tetragonal RbInO2 [I-42d, no. 122] by r²SCAN+rVV10 → modulus of rigidity 14 GPa, modulus of elasticity 39 GPa